Compound; Symmetry; System; Theory; Remark; Electron effective mass [m_0]; measured
titanium oxide TiO₂; Pnma, no. 62; +3% biaxial strain in the (001) plane, other dimensions held; LDA; -; 0.92; unstrained TiO2 (anatase, I41/amd): electron mass = 1 m_e (approximate)
Ga4Al4As7Sb; Pm; -; PBE+D4; -; 0.06; -
GeHf₃O₈; C2, no. 5; +1.12% shear strain between [001] and [010]; GGA-PBEsol; -; 0.71; -
GeBi₂Te₄; R3̄m, no. 166; -; r²SCAN; -; 0.13; -
SbScS₂Te; Imm2, no. 44; -; GGA-PBE; -; 0.66; -
scandium gallium oxide ScGaO₃; Cm, no. 8; -2.4% biaxial strain in the (010) plane, other dimensions held; GGA-PBE; -; 0.41; -
MgSeO; R3, no. 146; -; GGA-PBE; -; 0.86; -
Na₄Cl₃Br; Pmmm, no. 47; -; LDA; -; 0.33; -
yttrium gallium aluminum nitride YGa₂AlN₄; Pm, no. 6; -; GGA-PBE; -; 0.18; -
thallium sodium barium iodide TlNaBa₂I₆; P4/mmm, no. 123; -; GGA-PBEsol; -; 0.62; -
Na4TeO5; P-1; -; GGA-PBEsol; -; 0.43; -
MgCd4ZnTe6; Cm; -; GLLB-SC; -; 0.11; -
rubidium scandium silver bromide Rb₂ScAgBr₆; Fm3̄m, no. 225; -; optB88-vdW; -; 0.50; -
rubidium scandium oxide RbScO₂; P6₃/mmc, no. 194; -1.5% biaxial strain in the (0001) plane; r²SCAN; -; 0.64; -
Mo2SSe3; Pmn21; -2.4% biaxial strain in the (001) plane; GFN1-xTB (tight binding); doubtful: it relaxed to a cell whose proportions differ from the given one's by over 8%; 0.88; -
GeSiO4; Fmmm; -; GGA-PBE; -; 0.50; -